First-principles data

Formula  Case  Method  Remark  Result
bare (0001) face of ruthenium  reaction [S]* + HfCl4 → Cl* + [S]HfCl3* at a full inhibitor layer of benzenethiol (bound by PhSH → C6H5* + S* + ½ H2; 1.9 per nm²), 1.57 nm² cell  rev-vdW-DF2//r²SCAN+rVV10  not checked against measurements  ΔE$_r$ for forming the adsorbed products from the non-interacting reactants -0.03 eV
the reaction HCO* → CH* + O* on Mo(110) precovered with 10.7 O per nm²  1.12 nm² cell  r²SCAN+rVV10//rev-vdW-DF2  not checked against measurements; the layer has a lower arrangement that the search missed  energy of reaction with all species adsorbed separately -1.44 eV